Calculated properties

Within r²SCAN+rVV10, CO on clean Si(100)-p(2×2) with buckled dimers (coverage 0.85 per nm², intact) is found to have a shortest bond length between an C atom of the adsorbate and an Si atom of the surface of 1.85 angstrom and a maximum change in C–O bond length upon adsorption of 0.011 angstrom. Within PBEsol ΔSCF on r²SCAN+rVV10 geometries, a C atom (in C4H10Ga; bonded to 2 H, C and Ga) of reacted GaEt3 (split into C4H10Ga (on Al and O) and C2H5 (on Al)) on clean α-Al2O3(0001) (coverage 0.73 per nm²) (remark: its lab check passed, but had no case like this; other products may be lower) is found to have an E_B(C 1s) (adsorbate-free surface E_vac = 0, calibrated to one experimental line) of 289.84 eV. Within r²SCAN on HSE06 geometries, the point defect Cr_Ga in monoclinic indium gallium zinc oxide (P2/m) (Ga and Zn ordered in rows, charge +1, spin 1, about Cs symmetry) is found to have a combined contribution of all chromium atoms to the net spin magnetisation of 1.90 electrons, a combined contribution of all gallium atoms to the net spin magnetisation of 0.01 electrons, a combined contribution of all indium atoms to the net spin magnetisation of 0.01 electrons, a combined contribution of all oxygen atoms to the net spin magnetisation of 0.08 electrons and a combined contribution of all zinc atoms to the net spin magnetisation of 0.00 electrons. Within r²SCAN, Ga on W's site at the top of the slip by 1/2[11-1] on (112) in W (Im-3m) is found to have a Bader charge on Ga at the site closest to the fault plane of -0.17 e, a shortest interatomic distance from Ga at the site adjacent to the fault plane (closest site) of 2.686 angstrom, a net atomic charge of Ga from Bader analysis, far from the fault of -0.05 e, a shortest interatomic distance to Ga at a site far from the fault of 2.766 angstrom and a ΔV_rel at a site remote from the fault plane of -1.3 Å³. the gas-phase dissociative ionization e⁻ + AlHPh → AlH + Ph⁺ + 2 e⁻ was studied in CCSD(T)//ωB97X-D3(BJ) (remark: not checked against measurements), where its thermochemical reaction threshold ΔE(0 K) equals 10.64 eV. the gas-phase dissociation InMe2(NHtBu)⁻ → InMe(NHtBu) + CH3⁻ was studied in ωB97M-V//ωB97X-D3(BJ) (remark: not checked against measurements), where its dissociation energy (T = 0 K) equals 3.00 eV. oxygen vacancy near the interface of germanium (001) with GeO2 (0.6 Å into the amorphous GeO2 from interface 1, total charge +1, reaction: among the atoms of Ge-H-Ge, a step that breaks Ge-H and forms Ge-Ge and O-H) was studied in HSE06 (remark: one path at one site in one model; a more direct path may be much lower; an end point may not be fully relaxed; may include a change elsewhere in the stack; more than one step, with one saddle converged; the path dips below its end; the products have a lower arrangement; not checked against measurements), where its E_TS − E_FS equals 1.10 eV. orthorhombic Pca2₁ Hf0.75Zr0.25O2 (stress-free, one quasi-random Hf24Zr8O64 cell, uniform polarization reversal with oxygen crossing the cation planes, through Pbcm) was studied in r²SCAN (remark: the same calculation in r2SCAN+rVV10 missed its lab check; real films switch at far lower fields), where its ideal coercive field from the steepest point of the switching energy profile, forward equals 17.3 MV/cm and its E_c (intrinsic, max. path slope, backward) equals 17.3 MV/cm. Within r²SCAN+rVV10//rev-vdW-DF2, SiI4 on Si-terminated h-MoSi2(10-11) (remark: the same calculation in rev-vdW-DF2 missed its lab check) is found to have an E_ads (negative if bound) of -0.74 eV and a formation energy relative to HI(g), SiH4(g) and H2(g) of -3.50 eV. Within HSE06, V_O with added N near the a-SiO2/a-InGaZnO4 interface (2.2 Å into the amorphous InGaZnO4 from interface 1) (remark: one site in one model; this method missed its lab check) is found to have a 14N isotropic hyperfine interaction at the main spin-bearing atom, charge state +2 of 33.8 MHz. Within ωB97X-D3(BJ), gaseous RuH(NH2)(tmm)(CO)2 (tmm: trimethylenemethane) (remark: a species has a lower, rearranged form) is found to have a magnitude of the dipole moment of 1.53 D. Within r²SCAN, F_i in a-In-Zn-O (In:Zn = 2:1) (Fermi level at the conduction band minimum, against ½F2) (remark: a learned potential made the glass; not checked against measurements) is found to have a site-to-site standard deviation of the formation energy in charge state -1 of 0.28 eV. The reaction Si-O + HF → Si-F + H-O of one molecule with one Si-O bond in Si2N2O in the amorphous state (at one 1.68 Å bond picked for a low product, with the attacked Si bonded to 3 O and 1 N, and the leaving O to 2 Si at an angle of 89° to the bond) was studied in r²SCAN+rVV10 (remark: this method missed its lab check on reaction energies; a learned potential made the glass; other bonds change too; the molecule splits at another bond first), where its ΔG_rxn (25 °C, each gas at 1 bar) equals -0.84 eV, its ΔG_rxn (400 °C, each gas at 1 bar) equals -0.26 eV and its ΔG_rxn (900 °C, each gas at 1 bar) equals 0.48 eV. Within ωB97M-V//ωB97X-D3(BJ), the gas-phase dissociative electron attachment e⁻ + Si(NH2)(OMe)2 → Si(NH2)(OMe)⁻ + OCH3 (remark: not checked against measurements) is found to have a thermochemical reaction threshold ΔE(0 K) of 3.19 eV. Within r²SCAN, ZB AlN containing 33.3% dysprosium (cation basis) (stress-free, one quasi-random Al32Dy16N48 cell) (remark: not checked against measurements) is found to have an energy above the wurtzite phase of 91.2 meV per formula unit. Within harmonic transition-state theory on RPBE//rev-vdW-DF2, the reaction SiH3SiH2SiH2* → SiH2SiH2* + SiH3* on Si/Ti-terminated C54-TiSi2(131) (axes a < b < c) (remark: the path may not begin at the reactant's pose) is found to have a log10 k_b (s⁻¹ per site, unit coverages) at 300 °C of 2.8. Within transition-state theory on ωB97M-V//r²SCAN+rVV10, the reaction H* + H* → H2(g) (recombinative desorption) at two bonded surface atoms (Ga-H and N-H) on otherwise adsorbate-free GaN(10-10) slab with an applied in-plane strain of +3.0% (1.40 nm² cell) (remark: r2SCAN+rVV10 missed its lab check on barriers) is found to have a decadic logarithm of the kinetic constant for passing over the barrier, k in s⁻¹, at 700 °C of 0.6, a decadic logarithm of the kinetic constant for passing over the barrier, k in s⁻¹, at 900 °C of 2.8 and a decadic logarithm of the kinetic constant for passing over the barrier, k in s⁻¹, at 1100 °C of 4.3. Within transition-state theory on HSE06-D3(BJ)//r²SCAN+rVV10, the reaction O-H* + Ru(tmm)(CO)3 → O-Ru(CO)3(tmm·H)* (Ru(tmm)(CO)3 = tricarbonyl(trimethylenemethane)ruthenium) at a full inhibitor layer of (dimethylamino)trimethylsilane (bound by SiMe3(NMe2) + H* → SiC3H9* + C2H7N; 2.8 per nm²), less one molecule per cell, on Cu2O(100) with 5.6 bridging OH per 100 Å² (model for the native oxide on copper) (1.43 nm² cell, gas at 10 Pa) (remark: not checked against measurements; with estimated vibrations) is found to have an Arrhenius activation energy of the reaction from the adsorbed state at 250 °C of 1.44 eV, a log10[k(250 °C)/s⁻¹] for the adsorbed precursor state reacting of -1.0, a decadic logarithm of the reverse reaction rate constant, k in s⁻¹, at 250 °C of 8.0 and a log10 of the forward rate per site in s⁻¹ at 250 °C, ignoring the reverse reaction of -7.6. the reaction Ni(CH2CHCH2)2(g) + SiH3CH3(g) → NiSi(s) + 7/2 C2H2(g) + 9/2 H2(g) was studied in CCSD(T) with measured sublimation enthalpies and rev-vdW-DF2's formation energy of the solid, where its ΔH_r at 298 K equals 5.85 eV. Within LDA, ZrO2 (polar orthorhombic Pca2₁) doped with Gd on 6.25% of the cation sublattice and charge-balanced by vacancies on 1.56% of O sites ((001) film at -1% biaxial strain, one quasi-random Zr30Gd2O63 cell, lowest unconstrained path found for polarization reversal in 32 formula units) (remark: not checked against measurements) is found to have a transition-state energy for polarization switching, relative to the initial polar state of 16.6 meV per formula unit. Within ωB97X-D3(BJ), gaseous TaH2Cl⁻ (quartet, anion of: chlorodihydridotantalum) (remark: a ground state's spin is unsure) is found to have a Ta Hirshfeld charge of -0.15 e, a Hirshfeld net atomic charge on each hydrogen of -0.24 e, a Cl Hirshfeld charge of -0.37 e, a Hirshfeld spin population on the Ta atom of 2.80, an unpaired spin population on each hydrogen from Hirshfeld analysis of 0.05 and a Hirshfeld spin population on the Cl atom of 0.09. Within transition-state theory with Eckart tunneling on PBE0-D3(BJ)//ωB97X-D3(BJ), the gas-phase silylation MoCp(CO)2(NO) + SiH4 → Mo(SiH3)(CO)2(NO) + CpH (remark: not checked against measurements) is found to have a log10 k at 100 °C (high-pressure limit, k in cm³ molecule⁻¹ s⁻¹) of -45.0, a log10 k at 200 °C (high-pressure limit, k in cm³ molecule⁻¹ s⁻¹) of -38.3, a log10 k at 300 °C (high-pressure limit, k in cm³ molecule⁻¹ s⁻¹) of -33.9 and a log10 k at 400 °C (high-pressure limit, k in cm³ molecule⁻¹ s⁻¹) of -30.8. the gas-phase reaction Ta(NtBu)(NEt2)3 + SiH4 → Ta(NtBu)H(NEt2)2 + SiH3(NEt2) was studied in r²SCAN-D4//ωB97M-V (remark: not checked against measurements), where its single-step enthalpy barrier at 298 K from separated reactants equals 54.8 kJ mol⁻¹. dissociative electron attachment to gas-phase MoO2FCl yielding MoO2Cl⁻ + F was studied in PBE0-D3(BJ)//ωB97X-D3(BJ) (remark: not checked against measurements; a ground state's spin is unsure), where its thermochemical reaction threshold ΔE(0 K) equals 3.00 eV.